Relaxed structures from a DFT study of As on Si's site near the interface of SiO2 on Si3N4

They can include metastable forms and reference structures, such as a clean host or a free molecule. Learned potentials proposed many of the starting structures, and made any amorphous part.

A periodic cell (AsH11N81O75Si96, charge -3), relaxed in r2SCAN:
264
Lattice="11.3 0 0 0 11.3 0 0.0291 0.0511 25.4063" pbc="T T T"
O 8.482 8.923 0.029
O 6.362 10.207 0.14
N 1.852 6.541 0.264
Si 6.941 8.69 0.276
Si 3.242 9.789 0.288
O 9.028 5.944 0.353
N 10.759 7.906 0.425
O 10.549 10.641 0.369
Si 9.615 2.205 0.707
O 5.053 6.055 0.819
N 4.26 8.477 0.821
N 1.708 9.318 0.858
Si 1.124 1.925 0.991
O 11.055 2.855 0.996
Si 3.461 3.898 1.069
Si 6.116 4.873 1.062
N 3.803 11.204 1.059
O 2.562 2.564 1.316
N 8.316 3.099 1.28
Si 5.533 10.97 1.265
Si 10.056 6.642 1.393
N 6.268 1.113 1.568
N 5.061 3.575 1.608
N 9.241 0.846 1.889
N 11.247 5.519 1.944
Si 1.574 6.137 1.861
N 6.69 8.048 1.864
Si 10.641 11.142 1.946
Si 7.765 1.624 2.1
N 2.739 4.944 2.214
N 0.719 0.877 2.262
N 7.135 5.321 2.405
Si 5.085 8.499 2.382
Si 5.49 2.248 2.639
Si 1.35 9.206 2.557
Si 8.058 3.928 2.775
N 5.244 10.143 2.799
Si 3.772 11.077 2.848
Si 7.441 6.959 2.948
N 9.201 7.112 2.893
N 11.021 9.762 2.874
N 1.529 7.547 3.017
H 10.315 9.039 2.962
N 7.04 2.62 3.387
Si 11.037 4.612 3.39
N 4.283 1.344 3.543
H 3.654 6.995 3.47
N 2.424 10.207 3.484
N 0.955 3.433 3.678
N 9.536 3.858 3.688
N 4.464 7.554 3.688
Si 0.756 1.713 3.84
Si 2.467 4.259 3.753
H 9.756 1.827 4.114
N 10.527 1.304 4.495
Si 9.72 6.703 4.529
N 2.501 5.684 4.642
N 11.226 5.982 4.595
N 6.89 7.385 4.582
Si 1.405 6.917 4.668
N 2.009 1.157 4.902
N 3.5 3.548 4.925
Si 3.57 1.889 5.068
N 8.499 5.541 5.116
Si 1.948 10.727 5.087
H 7.454 2.467 5.191
Si 5.301 7.236 5.155
Si 9.101 3.999 5.424
N 0.401 10.419 5.685
Si 10.364 0.316 5.83
N 9.34 7.762 5.843
N 8.145 2.68 5.919
Si 3.356 4.998 5.904
Si 7.851 6.841 5.923
N 4.912 5.689 5.992
H 5.634 10.729 6.1
N 1.915 7.682 6.166
N 3.138 10.136 6.187
H 10.978 4.899 6.336
N 9.008 10.659 6.279
N 5.13 8.298 6.547
N 4.265 1.536 6.606
N 10.268 4.229 6.607
Si 3.409 8.527 6.779
Si 4.423 11.113 6.825
Si 9.386 9.065 6.902
N 2.32 5.136 7.312
N 10.81 0.824 7.372
Si 5.85 5.264 7.398
N 7.053 6.554 7.387
Si 0.45 10.635 7.405
Si 7.544 2.458 7.516
N 6.142 3.547 7.55
Si 1.873 6.764 7.699
N 7.773 9.141 7.748
N 6.886 0.824 7.826
Si 8.082 10.879 7.761
Si 6.385 8.141 7.858
N 10.847 9.264 7.938
Si 4.754 2.554 8.02
N 1.703 0.184 8.205
N 0.665 3.105 8.241
Si 10.33 3.728 8.212
N 3.218 7.652 8.281
Si 0.578 1.448 8.543
N 8.979 2.681 8.496
N 4.381 10.752 8.511
Si 2.028 4.016 8.594
N 4.957 5.521 8.818
N 3.357 3.068 8.851
N 0.628 6.929 8.893
Si 5.731 0.348 9.143
N 8.922 11.154 9.233
Si 0.334 8.589 9.296
Si 4.335 6.985 9.422
Si 2.773 10.9 9.415
N 10.262 4.84 9.522
N 5.65 8.121 9.461
N 5.283 1.892 9.576
H 5.285 4.924 9.568
Si 9.439 1.469 9.667
N 1.783 9.491 9.87
N 11.1 1.347 10.078
N 1.75 4.825 10.102
H 9.435 4.754 10.094
Si 0.281 5.721 10.15
N 6.462 10.634 10.279
Si 3.74 2.193 10.367
N 2.955 0.75 10.604
Si 8.032 11.176 10.689
N 10.919 8.69 10.849
Si 5.839 9.141 10.835
N 8.34 1.58 10.977
N 3.874 6.472 11.008
H 8.803 7.063 10.981
Si 2.942 4.976 11.307
Si 1.154 9.317 11.469
Si 0.644 1.306 11.682
N 3.723 3.456 11.653
Si 9.983 7.553 11.712
N 11.166 6.245 11.781
O 6.984 8.729 11.949
N 4.429 9.152 11.896
Si 3.724 7.62 12.286
N 0.83 10.732 12.293
N 8.577 10.787 12.289
N 2.018 8.028 12.405
Si 8.855 1.221 12.561
O 2.225 5.405 12.726
N 10.437 1.691 12.751
Si 1.141 6.612 12.889
O 5.584 4.66 13.001
Si 7.327 9.941 13.019
N 5.966 11.042 13.06
Si 4.415 3.515 13.263
N 9.579 8.161 13.278
Si 4.488 10.223 13.303
H 10.114 9.011 13.45
O 3.169 11.098 13.594
O 7.782 1.703 13.709
O 5.162 2.171 13.706
N 4.624 7.01 13.743
Si 1.568 10.811 13.789
Si 5.975 5.925 13.925
O 7.43 6.712 13.885
Si 6.311 1.116 14.009
Si 11.301 1.96 14.141
O 0.993 3.229 14.35
O 0.772 6.868 14.472
Si 8.38 7.926 14.481
O 3.475 3.795 14.621
O 0.823 0.637 14.668
N 7.492 9.404 14.664
O 1.378 9.472 14.702
N 4.764 9.502 14.896
Si 4.436 7.878 15.222
O 10.181 2.214 15.299
O 6.173 5.163 15.363
Si 1.439 8.038 15.405
O 6.262 0.478 15.522
Si 2.145 3.341 15.467
Si 6.187 10.134 15.643
O 2.954 7.61 15.781
O 9.087 7.72 15.932
O 2.362 1.914 16.29
O 5.517 7.379 16.364
O 1.513 4.403 16.59
Si 6.259 5.976 16.746
Si 10.205 1.986 16.863
O 10.423 5.752 16.901
O 0.765 8.217 16.873
O 8.705 1.534 17.21
Si 9.243 6.796 17.245
O 0.033 0.933 17.335
O 6.062 9.921 17.272
Si 1.642 0.892 17.379
O 7.744 6.151 17.39
Si 0.163 4.656 17.488
O 1.951 10.565 17.478
O 10.567 3.333 17.668
O 5.41 5.108 17.779
Si 1.204 9.229 18.074
O 4.614 2.78 18.489
Si 7.908 1.773 18.571
O 7.21 3.236 18.617
Si 5.773 10.743 18.643
O 6.774 0.679 18.723
O 9.622 7.541 18.658
O 11.099 9.696 18.75
O 2.201 1.54 18.771
Si 5.741 3.905 18.788
O 4.326 0.142 18.853
O 0.532 5.119 18.983
Si 3.748 1.619 19.221
O 2.088 8.361 19.165
Si 9.964 8.867 19.551
O 8.982 1.497 19.737
O 8.551 9.622 19.766
O 6.012 9.804 19.954
O 5.715 4.627 20.224
O 3.802 6.541 20.308
Si 2.48 7.486 20.501
Si 0.701 5.001 20.579
O 3.802 2.064 20.777
O 1.814 3.856 20.839
Si 7.359 9.831 20.862
O 1.267 6.487 20.97
O 10.573 8.772 21.07
Si 4.827 5.598 21.172
Si 8.903 0.998 21.269
O 10.627 4.563 21.378
O 7.609 11.317 21.518
O 10.184 0.078 21.606
Si 3.067 3.221 21.645
O 2.852 8.541 21.679
O 8.856 2.424 22.046
O 4.016 4.484 22.041
O 5.834 6.516 22.015
O 7.312 8.681 21.996
Si 10.828 9.997 22.144
O 1.107 10.331 22.332
Si 10.015 3.495 22.491
O 11.221 2.492 22.849
Si 6.858 7.393 22.91
Si 2.189 9.278 22.949
O 2.569 2.463 22.956
O 8.148 6.455 23.251
O 10.131 9.534 23.522
Si 1.209 2.651 23.813
O 9.344 4.269 23.75
O 1.237 8.254 23.766
O 3.811 6.884 23.931
O 3.221 9.914 24.037
As 2.362 5.561 24.145
Si 8.361 5.359 24.446
N 6.245 7.828 24.437
O 1.089 4.069 24.523
H 9.504 1.747 24.75
O 1.216 1.409 24.881
O 3.54 4.45 24.953
O 6.933 4.8 25.011
Si 4.759 7.273 25.133
Si 10.017 9.329 25.121
Si 1.113 8.041 25.362

A periodic cell (AsH11N81O75Si96, charge -1), relaxed in r2SCAN:
264
Lattice="11.3 0 0 0 11.3 0 0.0291 0.0511 25.4063" pbc="T T T"
O 8.427 8.899 0.001
O 6.31 10.188 0.135
N 1.83 6.58 0.3
Si 6.889 8.672 0.256
Si 3.203 9.784 0.288
O 10.497 10.618 0.336
O 8.989 5.908 0.357
N 10.71 7.902 0.427
Si 9.621 2.247 0.652
O 4.951 5.973 0.756
N 4.201 8.447 0.819
Si 1.112 1.889 0.931
O 11.086 2.875 0.926
N 1.664 9.336 0.869
Si 6.083 4.847 1.016
Si 3.394 3.888 1.093
N 3.767 11.195 1.066
N 8.304 3.111 1.25
O 2.518 2.543 1.348
Si 5.499 10.961 1.259
Si 10.006 6.625 1.372
N 6.241 1.1 1.556
N 5.011 3.552 1.569
N 9.233 0.875 1.847
N 6.627 8.018 1.844
N 11.217 5.522 1.945
Si 1.54 6.146 1.884
Si 10.599 11.136 1.9
Si 7.748 1.63 2.048
N 0.684 0.866 2.224
N 2.702 4.947 2.243
N 7.072 5.309 2.387
Si 5.037 8.487 2.375
Si 5.462 2.237 2.617
Si 1.3 9.215 2.561
Si 8.019 3.928 2.74
N 5.207 10.128 2.798
Si 7.388 6.938 2.926
N 9.147 7.098 2.883
H 10.268 9.04 2.931
N 10.97 9.771 2.864
Si 3.74 11.068 2.851
N 1.486 7.556 3.036
N 7.014 2.617 3.354
Si 10.994 4.61 3.383
H 3.579 7.013 3.468
N 2.389 10.199 3.499
N 4.256 1.338 3.557
N 0.906 3.43 3.687
N 9.489 3.861 3.677
N 4.407 7.545 3.686
Si 0.716 1.706 3.797
Si 2.413 4.256 3.772
H 9.71 1.789 4.013
N 10.477 1.309 4.453
Si 9.663 6.703 4.511
N 11.171 5.985 4.603
N 6.832 7.371 4.573
N 2.44 5.681 4.669
Si 1.346 6.917 4.674
N 1.955 1.153 4.902
N 3.443 3.541 4.952
Si 3.521 1.881 5.069
N 8.45 5.536 5.112
Si 5.246 7.22 5.142
Si 1.897 10.726 5.08
H 7.379 2.478 5.173
Si 9.042 3.991 5.4
N 0.333 10.408 5.662
Si 10.291 0.311 5.766
N 9.276 7.764 5.836
N 8.054 2.695 5.919
Si 3.305 4.994 5.915
Si 7.793 6.829 5.909
N 4.863 5.676 6.007
N 1.859 7.689 6.181
N 3.073 10.142 6.225
H 10.91 4.903 6.293
N 8.928 10.677 6.262
H 5.555 10.681 6.387
N 5.072 8.28 6.55
N 10.211 4.23 6.59
N 4.179 1.538 6.655
Si 3.356 8.52 6.775
Si 9.301 9.073 6.876
Si 4.285 11.133 6.943
N 10.741 0.846 7.308
N 2.272 5.161 7.336
Si 5.79 5.269 7.413
N 7.008 6.547 7.39
Si 0.365 10.633 7.365
Si 7.474 2.481 7.517
N 6.068 3.54 7.628
Si 1.826 6.788 7.711
N 7.705 9.155 7.739
Si 7.993 10.89 7.739
Si 6.334 8.132 7.843
N 6.806 0.861 7.902
N 10.766 9.282 7.942
N 1.638 0.198 8.143
Si 4.68 2.546 8.064
Si 10.265 3.778 8.2
N 0.599 3.146 8.263
N 3.164 7.681 8.306
Si 0.539 1.484 8.406
N 8.931 2.707 8.481
Si 1.967 4.06 8.606
N 4.226 10.842 8.677
N 4.901 5.538 8.835
N 3.274 3.084 8.868
N 0.588 6.949 8.927
Si 5.672 0.367 9.221
N 8.883 11.166 9.187
Si 0.245 8.601 9.291
Si 4.295 7.012 9.429
Si 2.607 10.958 9.426
N 10.229 4.847 9.547
N 5.619 8.143 9.459
Si 9.409 1.466 9.582
H 5.276 4.979 9.594
N 5.107 1.857 9.693
N 1.704 9.539 9.865
N 11.094 1.27 9.973
H 9.353 4.871 10.049
N 1.714 4.826 10.145
Si 0.248 5.732 10.181
N 6.472 10.647 10.293
Si 3.576 2.29 10.405
N 2.425 0.984 10.664
Si 8.058 11.179 10.677
Si 5.872 9.136 10.84
N 10.904 8.682 10.884
N 8.447 1.582 10.983
N 3.865 6.488 11.027
H 8.798 7.043 11.026
Si 2.926 5.014 11.34
Si 0.655 0.86 11.379
Si 1.177 9.207 11.462
N 3.666 3.466 11.707
N 11.165 6.242 11.823
Si 9.973 7.534 11.758
O 7.049 8.739 11.927
N 4.472 9.17 11.912
N 8.708 10.756 12.237
Si 3.766 7.633 12.314
N 0.955 10.671 12.278
N 2.035 8.002 12.393
Si 9.085 1.172 12.498
N 10.79 1.592 12.614
O 2.226 5.399 12.77
O 5.592 4.727 12.945
Si 1.148 6.603 12.928
Si 7.446 9.93 13.012
N 6.096 11.057 13.035
Si 4.512 3.522 13.263
N 9.607 8.149 13.317
Si 4.62 10.238 13.319
H 10.188 8.955 13.527
O 3.274 11.125 13.52
O 5.4 2.229 13.595
O 8.037 1.643 13.673
N 4.653 7.049 13.755
Si 1.714 10.738 13.802
Si 6 5.95 13.927
O 7.452 6.735 13.899
Si 6.509 1.139 13.962
Si 0.107 1.865 14.168
O 1.157 3.083 14.26
O 0.835 6.872 14.51
Si 8.414 7.923 14.531
O 0.942 0.557 14.633
O 3.583 3.714 14.624
O 1.535 9.41 14.675
N 7.574 9.43 14.664
N 4.853 9.543 14.906
O 10.231 2.087 15.232
O 6.175 5.15 15.338
Si 4.52 7.915 15.252
O 6.399 0.526 15.476
Si 2.242 3.276 15.469
Si 1.531 8.007 15.465
Si 6.286 10.188 15.66
O 3.052 7.611 15.837
O 9.136 7.721 15.958
O 2.426 1.859 16.296
O 5.644 7.398 16.332
O 1.562 4.367 16.506
Si 6.324 5.957 16.733
Si 10.247 1.949 16.842
O 10.535 5.776 16.887
O 0.816 8.234 16.883
O 8.765 1.522 17.242
O 0.1 0.926 17.304
O 7.827 6.075 17.329
Si 9.312 6.764 17.255
O 6.139 9.977 17.269
Si 1.706 0.876 17.436
O 10.605 3.341 17.532
Si 0.241 4.642 17.465
O 1.989 10.55 17.523
O 5.445 5.141 17.774
Si 1.228 9.221 18.126
O 4.635 2.811 18.473
Si 7.967 1.816 18.613
O 7.241 3.266 18.553
O 6.838 0.711 18.741
O 9.653 7.497 18.665
Si 5.837 10.78 18.665
O 4.38 0.172 18.82
O 2.254 1.554 18.804
Si 5.776 3.922 18.776
O 11.107 9.666 18.764
O 0.628 5.014 18.968
Si 3.813 1.64 19.241
O 2.115 8.338 19.185
Si 9.977 8.819 19.575
O 9 1.625 19.816
O 8.562 9.56 19.787
O 6.048 9.835 19.965
O 5.75 4.62 20.22
O 3.841 6.52 20.301
Si 2.506 7.439 20.509
Si 0.782 4.907 20.586
O 3.926 2.056 20.798
O 1.974 3.832 20.809
Si 7.393 9.868 20.891
O 1.314 6.42 20.958
O 10.619 8.655 21.067
Si 4.871 5.591 21.171
Si 8.977 1.03 21.336
O 10.765 4.431 21.396
O 7.636 0.06 21.514
O 10.141 11.208 21.459
Si 3.182 3.209 21.675
O 2.86 8.484 21.707
O 5.849 6.541 22.006
O 7.311 8.727 22.041
O 4.092 4.497 22.099
Si 10.82 9.922 22.107
O 9.05 2.34 22.257
O 1.094 10.288 22.326
O 0.107 1.981 22.367
Si 10.368 3.386 22.677
Si 6.87 7.41 22.906
Si 2.175 9.252 22.942
O 2.691 2.46 23.003
O 8.15 6.493 23.287
Si 1.161 2.341 23.516
O 10.119 9.486 23.497
O 9.304 4.234 23.717
O 0.405 3.756 23.817
O 1.24 8.219 23.782
O 3.761 6.806 23.924
O 3.2 9.887 24.043
As 2.347 5.699 24.149
Si 8.367 5.313 24.404
N 6.174 7.819 24.42
H 9.52 1.758 24.708
O 1.242 1.363 24.832
O 3.197 4.37 24.969
O 6.904 4.802 24.985
Si 4.725 7.256 25.133
Si 9.961 9.307 25.086
Si 1.059 8.066 25.38

A periodic cell (AsH11N81O75Si96, net moment 1 μB), relaxed in r2SCAN:
264
Lattice="11.3 0 0 0 11.3 0 0.0291 0.0511 25.4063" pbc="T T T"
O 6.365 10.197 0.161
N 1.87 6.538 0.304
Si 6.911 8.667 0.263
Si 3.222 9.783 0.285
O 10.482 10.592 0.332
O 9.025 5.898 0.362
N 10.748 7.874 0.414
Si 1.168 2.123 0.784
Si 9.564 2.154 0.754
O 5.047 6.03 0.822
N 4.226 8.452 0.819
N 1.683 9.311 0.852
Si 3.472 3.848 1.134
Si 6.12 4.85 1.068
N 3.792 11.188 1.063
O 10.979 2.723 1.289
N 8.275 3.058 1.312
Si 5.516 10.947 1.277
O 2.63 2.477 1.418
Si 10.036 6.625 1.392
N 6.232 1.089 1.617
N 5.073 3.565 1.659
N 9.176 0.773 1.875
Si 1.564 6.124 1.891
N 6.659 8.03 1.857
Si 10.584 11.101 1.884
N 11.235 5.508 1.957
Si 7.728 1.587 2.143
N 0.679 0.945 2.189
N 2.719 4.917 2.241
N 7.127 5.308 2.415
Si 5.054 8.477 2.382
Si 1.317 9.193 2.54
Si 5.476 2.232 2.687
Si 8.03 3.908 2.795
N 5.203 10.116 2.814
Si 3.755 11.083 2.848
Si 7.417 6.95 2.945
N 9.179 7.116 2.89
N 11 9.769 2.854
N 1.509 7.549 3.032
H 10.283 9.055 2.955
N 7.027 2.595 3.433
Si 11.002 4.623 3.414
H 3.638 6.945 3.464
N 2.34 10.277 3.451
N 4.271 1.326 3.597
N 0.921 3.456 3.729
N 9.504 3.858 3.717
N 4.418 7.542 3.691
Si 2.44 4.26 3.786
Si 0.726 1.755 3.856
H 9.743 1.911 4.095
N 10.479 1.314 4.442
Si 9.684 6.723 4.528
N 11.189 5.999 4.612
N 6.849 7.39 4.581
N 2.468 5.691 4.667
Si 1.369 6.923 4.68
N 1.962 1.172 4.916
N 3.466 3.547 4.966
Si 3.536 1.889 5.096
N 8.465 5.56 5.116
Si 1.89 10.744 5.081
H 7.406 2.492 5.204
Si 5.263 7.23 5.151
Si 9.052 4.022 5.441
N 0.33 10.422 5.655
Si 10.287 0.326 5.77
N 9.291 7.784 5.843
Si 3.323 5.006 5.927
Si 7.808 6.85 5.921
N 8.079 2.715 5.951
N 4.882 5.684 6.01
N 1.868 7.7 6.179
N 3.086 10.149 6.194
H 10.914 4.95 6.339
N 8.929 10.691 6.264
H 5.567 10.691 6.382
N 10.215 4.273 6.627
N 5.081 8.292 6.551
N 4.187 1.545 6.67
Si 3.365 8.528 6.773
Si 9.307 9.09 6.885
Si 4.296 11.137 6.94
N 10.748 0.862 7.304
N 2.281 5.172 7.336
Si 5.804 5.279 7.422
N 7.02 6.56 7.396
Si 0.366 10.646 7.364
Si 7.484 2.494 7.542
N 6.077 3.55 7.64
Si 1.831 6.799 7.714
N 7.71 9.167 7.741
Si 7.995 10.903 7.744
N 6.81 0.873 7.908
Si 6.341 8.142 7.851
N 10.773 9.296 7.942
N 1.645 0.205 8.135
Si 4.689 2.556 8.078
Si 10.272 3.792 8.229
N 0.606 3.157 8.27
N 3.17 7.693 8.304
Si 0.546 1.495 8.408
N 8.941 2.717 8.502
Si 1.975 4.072 8.612
N 4.23 10.842 8.671
N 4.906 5.549 8.837
N 3.282 3.097 8.874
N 0.59 6.957 8.924
Si 5.675 0.369 9.224
N 8.889 11.174 9.189
Si 0.249 8.61 9.294
Si 4.299 7.022 9.431
Si 2.611 10.963 9.424
N 5.622 8.152 9.461
Si 9.415 1.472 9.594
N 10.233 4.861 9.57
H 5.277 4.991 9.598
N 5.109 1.858 9.699
N 1.707 9.546 9.865
N 11.101 1.272 9.971
N 1.722 4.841 10.147
H 9.375 4.848 10.102
Si 0.255 5.745 10.189
N 6.475 10.65 10.295
Si 3.579 2.298 10.41
N 2.429 0.99 10.66
Si 8.061 11.181 10.679
Si 5.873 9.141 10.844
N 10.909 8.689 10.886
N 8.447 1.583 10.989
N 3.87 6.498 11.029
H 8.799 7.053 11.035
Si 2.934 5.023 11.344
Si 0.661 0.863 11.375
Si 1.182 9.213 11.463
N 3.676 3.476 11.709
N 11.17 6.253 11.828
Si 9.976 7.544 11.764
O 7.048 8.741 11.931
N 4.471 9.179 11.911
N 8.71 10.755 12.238
Si 3.77 7.639 12.317
N 0.958 10.678 12.278
N 2.039 8.01 12.398
Si 9.088 1.17 12.501
N 10.791 1.596 12.604
O 2.233 5.408 12.773
O 5.612 4.735 12.942
Si 1.153 6.609 12.929
Si 7.444 9.934 13.011
N 6.095 11.062 13.039
Si 4.529 3.533 13.259
N 9.615 8.159 13.324
Si 4.615 10.246 13.318
H 10.191 8.97 13.531
O 3.27 11.135 13.529
O 5.411 2.238 13.597
O 8.048 1.634 13.688
N 4.659 7.051 13.757
Si 1.708 10.746 13.805
Si 6.01 5.957 13.928
O 7.461 6.743 13.908
Si 6.513 1.142 13.966
Si 0.12 1.884 14.145
O 1.201 3.075 14.204
O 0.834 6.872 14.511
Si 8.419 7.935 14.532
O 0.921 0.56 14.635
O 3.606 3.735 14.626
O 1.527 9.419 14.678
N 7.573 9.437 14.664
N 4.847 9.543 14.902
O 10.262 2.175 15.213
O 6.184 5.156 15.342
Si 4.517 7.915 15.252
Si 2.254 3.281 15.435
O 6.391 0.529 15.482
Si 1.529 8.01 15.457
Si 6.279 10.188 15.646
O 3.048 7.616 15.837
O 9.133 7.745 15.969
O 2.431 1.865 16.267
O 5.63 7.395 16.345
O 1.536 4.353 16.474
Si 6.324 5.961 16.736
Si 10.242 1.977 16.812
O 10.516 5.776 16.868
O 0.811 8.231 16.878
O 8.743 1.547 17.163
O 0.084 0.939 17.27
O 7.825 6.093 17.346
Si 9.308 6.777 17.251
O 6.121 9.964 17.257
Si 1.692 0.884 17.39
Si 0.224 4.643 17.432
O 1.984 10.561 17.492
O 10.589 3.344 17.566
O 5.466 5.126 17.785
Si 1.228 9.234 18.099
Si 7.958 1.784 18.547
O 4.648 2.791 18.47
O 7.256 3.246 18.598
Si 5.813 10.767 18.642
O 6.82 0.696 18.71
O 9.674 7.502 18.67
O 11.108 9.695 18.737
O 4.361 0.16 18.831
O 2.234 1.562 18.765
Si 5.783 3.905 18.783
O 0.628 5.045 18.933
Si 3.788 1.634 19.214
O 2.103 8.357 19.179
Si 9.989 8.844 19.547
O 9.037 1.496 19.707
O 8.571 9.581 19.764
O 6.036 9.814 19.94
O 5.726 4.594 20.236
O 3.814 6.509 20.286
Si 0.728 4.961 20.542
Si 2.496 7.455 20.494
O 3.84 2.067 20.772
O 1.816 3.809 20.86
O 1.284 6.446 20.949
Si 7.378 9.819 20.854
O 10.617 8.748 21.054
Si 8.945 0.983 21.24
Si 4.831 5.572 21.162
O 10.633 4.547 21.32
O 7.652 11.307 21.494
O 10.228 0.069 21.596
Si 3.084 3.199 21.651
O 2.869 8.487 21.695
O 8.909 2.4 22.037
O 5.811 6.503 22.022
O 7.302 8.676 21.997
O 4 4.485 22.059
Si 10.846 9.973 22.126
O 1.124 10.305 22.343
Si 10.034 3.505 22.458
O 11.287 2.567 22.849
Si 6.842 7.388 22.898
Si 2.197 9.245 22.944
O 2.608 2.413 22.966
O 8.126 6.455 23.27
O 10.136 9.483 23.488
O 9.373 4.282 23.726
Si 1.248 2.387 23.814
O 1.264 8.196 23.765
O 3.782 6.78 23.945
O 3.229 9.872 24.038
As 2.463 5.576 24.23
Si 8.359 5.341 24.438
N 6.184 7.826 24.416
H 9.601 1.789 24.762
O 1.192 1.138 24.881
O 1.19 3.495 24.993
O 3.555 4.411 25.016
O 6.936 4.772 25.018
Si 9.982 9.271 25.076
Si 4.748 7.25 25.151
Si 1.1 8.024 25.361
O 8.481 8.883 25.375
